Formula, System, Theory, Remark, Shortest pseudocubic lattice parameter [Å], Middle pseudocubic lattice parameter [Å], Longest cell edge in the pseudocubic setting [Å]
"P21/c ZrO₂ with 6.25% of the cations replaced by La, charge-balanced by O vacancies at 1.56% site concentration", "epitaxially strained to the (001) plane of the polar phase at +3% biaxial strain, in its own lowest-energy orientation, single Zr₃₀La₂O₆₃ SQS", DFT (LDA), not checked against measurements, 5.096, 5.193, 5.396
P42/nmc tetragonal ZrO₂ containing 9.38% titanium on the metal sites, "relaxed lattice parameters and positions (zero stress), one Zr₂₉Ti₃O₆₄ SQS, no configurational averaging", hybrid DFT (HSE06), not checked against measurements, 5.054, 5.066, 5.229
polar o-ZrO₂ with 6.25% of the cations replaced by Gd and 1.56% of the O sites left vacant as compensation, "epitaxially strained to the (001) plane of the polar phase at -3% biaxial strain, in its own lowest-energy orientation, single Zr₃₀Gd₂O₆₃ SQS", DFT (LDA), not checked against measurements, 4.891, 5.059, 5.294
tetragonal (P42/nmc) Hf0.5Zr0.5O2 with Nb on 12.5% of the cation sites and compensating vacancies on 3.12% of the cation sites, "stress-free, one quasi-random Zr14Hf13Nb4O64 cell", r2SCAN+rVV10, "not checked against measurements; the tetragonal cell is distorted, and is tetragonal only on average", 5.052, 5.066, 5.200
"germanium-doped ZrO₂, antipolar orthorhombic phase (Pbca), dopant concentration 6.25% of cation sites", "relaxed lattice parameters and positions (zero stress), one Zr₃₀Ge₂O₆₄ SQS, no configurational averaging", r2SCAN+rVV10, not checked against measurements, 5.025, 5.067, 5.228
"Sc:ZrO₂ in the antipolar Pbca phase, 6.25 cation% Sc, with compensating V_O on 1.56% of O sites", "epitaxially strained to the (001) plane of the polar phase at +1% biaxial strain, in its own lowest-energy orientation, single Zr₃₀Sc₂O₆₃ SQS", r2SCAN+rVV10, not checked against measurements, 4.999, 5.111, 5.313
"P21/c HfO₂ with 3.12% of the cations replaced by Ba, charge-balanced by O vacancies at 1.56% site concentration", "epitaxially strained to the (001) plane of the polar phase at -1% biaxial strain, in its own lowest-energy orientation, single Hf₃₁BaO₆₃ SQS", DFT (r2SCAN), not checked against measurements, 4.983, 5.216, 5.327
non-polar orthorhombic (Pbcn) HfO2 with uncompensated vacancies on 1.56% of the O sites, "Hf₃₂O₆₃ supercell, cell shape and volume relaxed to zero stress", DFT-PBEsol, not checked against measurements, 4.914, 5.191, 5.695
P42/nmc tetragonal Hf₀.₅Zr₀.₅O₂ containing 6.25% titanium on the metal sites, "epitaxially strained to the (111) plane of the polar phase at +1% biaxial strain, in its own lowest-energy orientation, single Hf₁₅Zr₁₅Ti₂O₆₄ SQS", r2SCAN+rVV10, not checked against measurements, 5.040, 5.078, 5.215
"monoclinic Hf₀.₇₅Zr₀.₂₅O₂ (P21/c) missing 6.25% of its O atoms, with the resulting vacancies uncompensated", "relaxed lattice parameters and positions (zero stress), one Hf₂₄Zr₈O₆₀ SQS, no configurational averaging", DFT-PBEsol, not checked against measurements, 5.084, 5.191, 5.235
t-ZrO₂ (space group P42/nmc) co-doped with 12.5% Al and 6.25% Si on cation sites plus 3.12% compensating V_O per O site, "relaxed lattice parameters and positions (zero stress), one Zr₂₆Al₄Si₂O₆₂ SQS, no configurational averaging", DFT (LDA), not checked against measurements, 4.966, 4.977, 5.100
"monoclinic (P21/c) HfO2 with Y on 12.5% of the cation sites and compensating vacancies on 3.12% of the O sites, with the dopants filling adjacent cation planes in turn, normal to the polar phase's a axis", "stress-free, Hf28Y4O62 cell", DFT (LDA), -, 5.100, 5.149, 5.255
monoclinic (P21/c) Hf0.5Zr0.5O2 with Er on 6.25% of the cation sites and compensating vacancies on 1.56% of the O sites, "clamped to the polar phase's (001) plane at -2% biaxial strain, in its own lowest orientation, one quasi-random Hf15Zr15Er2O63 cell", r2SCAN+rVV10, not checked against measurements, 4.953, 5.155, 5.380
monoclinic (P21/c) ZrO2 with La on 12.5% of the cation sites and compensating vacancies on 3.12% of the O sites, "clamped to the polar phase's (001) plane at +2% biaxial strain, in its own lowest orientation, one quasi-random Zr28La4O62 cell", DFT (r2SCAN), not checked against measurements, 5.238, 5.253, 5.401
antipolar orthorhombic (Pbca) ZrO2 with Mg on 3.12% of the cation sites and compensating vacancies on 1.56% of the O sites, "clamped to the polar phase's (001) plane at -3% biaxial strain, in its own lowest orientation, one quasi-random Zr31MgO63 cell", DFT (r2SCAN), not checked against measurements, 4.918, 5.119, 5.311
"P42/nmc tetragonal ZrO₂, Y on 6.25% of cation sites, compensating O vacancies on 1.56% of O sites", "epitaxially strained to the (001) plane of the polar phase at -3% biaxial strain, in its own lowest-energy orientation, single Zr₃₀Y₂O₆₃ SQS", DFT (LDA), not checked against measurements, 4.881, 5.064, 5.139
monoclinic (P21/c) ZrO2 with uncompensated vacancies on 4.69% of the O sites, "stress-free, Zr32O61 cell", DFT (r2SCAN), not checked against measurements, 5.148, 5.227, 5.311
P42/nmc tetragonal HfO₂ containing 12.5% cerium on the metal sites, "epitaxially strained to the (111) plane of the polar phase at +2% biaxial strain, in its own lowest-energy orientation, single Hf₂₈Ce₄O₆₄ SQS", DFT (r2SCAN), "not checked against measurements; the tetragonal cell is distorted, and is tetragonal only on average", 5.134, 5.164, 5.270
"Hf₀.₅Zr₀.₅O₂:Lu,Ta (3.12 and 3.12 cat%, respectively) in the monoclinic P21/c phase", "relaxed lattice parameters and positions (zero stress), one Hf₁₅Zr₁₅LuTaO₆₄ SQS, no configurational averaging", DFT-PBEsol, not checked against measurements, 5.113, 5.194, 5.282
"Al/Y co-doped ZrO₂ (6.25/6.25 cat.%, antipolar o-phase, Pbca) with 3.12% of its O sites vacant for charge balance", "relaxed lattice parameters and positions (zero stress), one Zr₂₈Al₂Y₂O₆₂ SQS, no configurational averaging", DFT (r2SCAN), not checked against measurements, 5.068, 5.098, 5.235
non-polar orthorhombic (Pbcn) HfO2 with Si on 6.25% of the cation sites, "clamped to the polar phase's (111) plane at +3% biaxial strain, in its own lowest orientation, one quasi-random Hf30Si2O64 cell", DFT-PBEsol, not checked against measurements, 4.958, 5.142, 5.554
"Fe:Hf₀.₅Zr₀.₅O₂ in the antipolar Pbca phase, 6.25 cation% Fe, with compensating V_O on 1.56% of O sites", "relaxed lattice parameters and positions (zero stress), one Hf₁₅Zr₁₅Fe₂O₆₃ SQS, no configurational averaging", r2SCAN+rVV10, not checked against measurements, 5.006, 5.068, 5.221
t-HfO₂ (space group P42/nmc) co-doped with 6.25% La and 6.25% Al on cation sites plus 3.12% compensating V_O per O site, "relaxed lattice parameters and positions (zero stress), one Hf₂₈La₂Al₂O₆₂ SQS, no configurational averaging", DFT (LDA), "not checked against measurements; the tetragonal cell is distorted, and is tetragonal only on average", 5.035, 5.043, 5.088
"P42/nmc tetragonal Hf₀.₅Zr₀.₅O₂, Y on 6.25% of cation sites, compensating O vacancies on 1.56% of O sites", "epitaxially strained to the (001) plane of the polar phase at 0% biaxial strain, in its own lowest-energy orientation, single Hf₁₅Zr₁₅Y₂O₆₃ SQS", r2SCAN+rVV10, "not checked against measurements; the tetragonal cell is distorted, and is tetragonal only on average", 5.055, 5.095, 5.262